DFT results

r²SCAN run on Mg₅SSe₄ (space group Immm), P(S) center, 1 in 7 finished: net spin magnetization integrated over the cell = 1 μ_B, maximum site-projected spin moment = 0.445 μ_B